formula	symmetry	case	functional	remark	result
Mg4MnSe4Te	#82	-	r2SCAN meta-GGA	-	directional harmonic mean hole mass ⟨1/m_h*⟩⁻¹ 0.552 m0; shear modulus (VRH average) 16.21 GPa; E_Hill 43.68 GPa; elastic stiffness constant C11 65.38 GPa; elastic stiffness constant C12 36.19 GPa; elastic stiffness constant C13 41.37 GPa
MgYNO	Pca21	-	OFR2	doubtful	directional harmonic mean hole mass ⟨1/m_h*⟩⁻¹ 0.439 m0
CsLaPbF6	#159	P3 order with 100% unlike pairs	TASK	doubtful	directional harmonic mean hole mass ⟨1/m_h*⟩⁻¹ 8.214 m0
C10H5ClO3	#2	at 2 GPa	optB88-vdW	doubtful	directional harmonic mean hole mass ⟨1/m_h*⟩⁻¹ 7.538 m0
C3H3FN2O3	#11	-	r2SCAN+D4	doubtful	directional harmonic mean hole mass ⟨1/m_h*⟩⁻¹ 5.723 m0
Tl2CuAuI6	#139	-	TASK	-	directional harmonic mean hole mass ⟨1/m_h*⟩⁻¹ 0.277 m0
WMoO6	-	two-dimensional crystal	DFT (PBEsol)	-	directional harmonic mean hole mass ⟨1/m_h*⟩⁻¹ 1.195 m0
InAl3B2N6	#156	at 10 GPa	rev-vdW-DF2	-	directional harmonic mean hole mass ⟨1/m_h*⟩⁻¹ 1.005 m0
C8H6Se2	#14	-	GLLB-SC	-	directional harmonic mean hole mass ⟨1/m_h*⟩⁻¹ 3.748 m0
CaAt2	P-3m1	-	rev-vdW-DF2	-	directional harmonic mean hole mass ⟨1/m_h*⟩⁻¹ 0.499 m0
Se2S	#4	-3.6% biaxial strain in the (001) plane, other dimensions held	GLLB-SC	-	directional harmonic mean hole mass ⟨1/m_h*⟩⁻¹ 1.252 m0
Ba2CdB2O6	R-3m	-	vdW-DF-cx	-	directional harmonic mean hole mass ⟨1/m_h*⟩⁻¹ 1.354 m0; elastic stiffness constant C11 181.9 GPa; elastic stiffness constant C12 135.9 GPa; elastic stiffness constant C13 57.90 GPa; elastic stiffness constant C33 98.14 GPa
CsNa2As	#225	-	OFR2	-	directional harmonic mean hole mass ⟨1/m_h*⟩⁻¹ 0.279 m0
C5Cl3MnO5Sn	#14	+2% biaxial strain in the (001) plane, other dimensions held	r2SCAN meta-GGA	doubtful	directional harmonic mean hole mass ⟨1/m_h*⟩⁻¹ 8.920 m0
NiCo2HfO6	#146	-	DFT (PBEsol)	doubtful	directional harmonic mean hole mass ⟨1/m_h*⟩⁻¹ 3.382 m0
Ba3In2O6	#139	-0.75% uniaxial strain along [100]	r2SCAN meta-GGA	-	directional harmonic mean hole mass ⟨1/m_h*⟩⁻¹ 0.925 m0; ΔE vs. the undeformed cell 0.230 meV atom⁻¹; uniaxial stress (+ tensile, − compressive) -0.484 GPa
AuS2Br	C2221	-	DFT-LDA	doubtful: it relaxed to a cell whose proportions differ from the given one's by over 8%	directional harmonic mean hole mass ⟨1/m_h*⟩⁻¹ 1.030 m0
WMo2S6	-	two-dimensional crystal, +3% biaxial strain in its plane	rev-vdW-DF2	-	directional harmonic mean hole mass ⟨1/m_h*⟩⁻¹ 1.925 m0
CuAu-type InGaP2	-	-	mBJ	-	directional harmonic mean hole mass ⟨1/m_h*⟩⁻¹ 0.282 m0
B3 beryllium telluride	-	+2.4% uniaxial strain along [110], other dimensions held	WC	-	directional harmonic mean hole mass ⟨1/m_h*⟩⁻¹ 0.285 m0
Ca2ScAgS4	#10	-	r2SCAN meta-GGA	-	directional harmonic mean hole mass ⟨1/m_h*⟩⁻¹ 0.567 m0
K2AcBiS4	#10	on the lattice of K2AcBiSe4	DFT (PBEsol)	doubtful	directional harmonic mean hole mass ⟨1/m_h*⟩⁻¹ 1.078 m0
Sc4SnSb2Se	#121	-	HSE12s	doubtful	directional harmonic mean hole mass ⟨1/m_h*⟩⁻¹ 1.052 m0
MgCdHgS3	#20	-	r2SCAN meta-GGA	-	directional harmonic mean hole mass ⟨1/m_h*⟩⁻¹ 0.443 m0; relative energy vs. Imm2 ordering -0.414 meV atom⁻¹
SiH4	I-43m	at 1 GPa	DFT-LDA	-	directional harmonic mean hole mass ⟨1/m_h*⟩⁻¹ 0.795 m0
SnPtO4	#109	-	SCAN	-	directional harmonic mean hole mass ⟨1/m_h*⟩⁻¹ 2.052 m0
NaYSn2O6	#123	-	r2SCAN meta-GGA	-	directional harmonic mean hole mass ⟨1/m_h*⟩⁻¹ 1.621 m0
Li2MgBr4	#65	-	HSE06 hybrid DFT	doubtful	directional harmonic mean hole mass ⟨1/m_h*⟩⁻¹ 0.990 m0
Rb2TlAs	#38	-	r2SCAN meta-GGA	-	directional harmonic mean hole mass ⟨1/m_h*⟩⁻¹ 0.744 m0; shear modulus (VRH average) 7.08 GPa; E_Hill 18.47 GPa; Poisson's ratio from the Hill-averaged bulk and shear moduli 0.304; polycrystalline longitudinal elastic wave velocity v_l 2.322 km/s
C14H18Ag2Cl4N2	#12	+3% biaxial strain in the (001) plane, other dimensions held	r2SCAN+D3(BJ)	doubtful	directional harmonic mean hole mass ⟨1/m_h*⟩⁻¹ 3.528 m0
CaAgTeCl	R-3m	-	r2SCAN meta-GGA	-	directional harmonic mean hole mass ⟨1/m_h*⟩⁻¹ 0.558 m0
NaHgF3	#161	-	DFT (PBEsol)	doubtful	directional harmonic mean hole mass ⟨1/m_h*⟩⁻¹ 2.320 m0